According to DFT-r2SCAN, Co2Hf3Sc2 [C2/m, #12] has a mean atomic volume of 19 Å^3/atom.

According to DFT-r2SCAN, InFeSc2 [P4/mmm, #123] has a mean atomic volume of 19 Å^3/atom.

At the DFT-r2SCAN level, AlCo3Hf2 [P63/mmc, #194] shows a mean atomic volume of 14 Å^3/atom.

According to DFT-r2SCAN, MoW4Nb3 [P4/mmm, #123] has a mean atomic volume of 17 Å^3/atom.

At the DFT-r2SCAN level, Rh2RuTa [P4/mmm, #123] shows a mean atomic volume of 14 Å^3/atom.

According to DFT-r2SCAN, Rh2RuCr [Pmm2, #25] has a mean atomic volume of 13 Å^3/atom.

According to DFT-r2SCAN, Co10TiB3 [Fm-3m, #225] has a mean atomic volume of 10 Å^3/atom.

At the r2SCAN+U level, PuRb6O6 [R-3, #148] shows a mean atomic volume of 22 Å^3/atom.

At the DFT-r2SCAN level, AuAg2Mn [Pmm2, #25] shows a mean atomic volume of 17 Å^3/atom.

According to DFT-r2SCAN, TiInNiS3 [P21/m, #11] has a mean atomic volume of 19 Å^3/atom.

According to r2SCAN+rVV10, Ag2AuSiTe4 [I-42m] has a mean atomic volume of 30 Å^3/atom.

At the r2SCAN+rVV10 level, PmPbKBr6 [P-31c, #163] shows a mean atomic volume of 37 Å^3/atom.

At the DFT-r2SCAN level, Ga2Ag4Mg [Fddd, #70] shows a mean atomic volume of 18 Å^3/atom.

At the DFT-r2SCAN level, Au4Cu5Mn [C2/m, #12] shows a mean atomic volume of 14 Å^3/atom.

At the DFT-r2SCAN level, Ti6Ga2P [P-62m] shows a mean atomic volume of 16 Å^3/atom.

According to DFT-r2SCAN, Ga2Cu3Ni4 [P-3m1, #164] has a mean atomic volume of 11 Å^3/atom.

At the r2SCAN+rVV10 level, Er2SmCs3S6 [C2/m, #12] shows a mean atomic volume of 29 Å^3/atom.

At the DFT-r2SCAN level, Al7Cu2Ba3 [R-3m, #166] shows a mean atomic volume of 23 Å^3/atom.

According to DFT-r2SCAN, ZrAg2F6 [C2/c, #15] has a mean atomic volume of 13 Å^3/atom.

At the DFT-r2SCAN level, Ga2Pd3Sc [P63/mmc, #194] shows a mean atomic volume of 16 Å^3/atom.

According to DFT-r2SCAN, La2MgN2 [I4/mmm] has a mean atomic volume of 20 Å^3/atom.

At the DFT-r2SCAN level, Sr2GaSn6 [Amm2] shows a mean atomic volume of 30 Å^3/atom.

According to r2SCAN+U, Y2NiGeO6 [P21/c] has a mean atomic volume of 11 Å^3/atom.

At the DFT-r2SCAN level, PtRb2F4 [P4/mmm, #123] shows a mean atomic volume of 21 Å^3/atom.

At the DFT-r2SCAN level, Ir4NaS8 [Cm, #8] shows a mean atomic volume of 18 Å^3/atom.

At the DFT-r2SCAN level, AgLa6Si2 [Immm, #71] shows a mean atomic volume of 31 Å^3/atom.

At the r2SCAN+rVV10 level, MgHgUI6 [P312] shows a mean atomic volume of 46 Å^3/atom.

According to r2SCAN+rVV10, La2AlTe [Cmcm] has a mean atomic volume of 32 Å^3/atom.

According to DFT-r2SCAN, Al8IrY2 [P4/mmm, #123] has a mean atomic volume of 18 Å^3/atom.

At the r2SCAN+rVV10 level, Ra3CeInS6 [R-3c] shows a mean atomic volume of 29 Å^3/atom.

According to DFT-r2SCAN, NiLa5 [Cm, #8] has a mean atomic volume of 34 Å^3/atom.

At the r2SCAN+rVV10 level, TaS2Br2 [P-1, #2] shows a mean atomic volume of 24 Å^3/atom.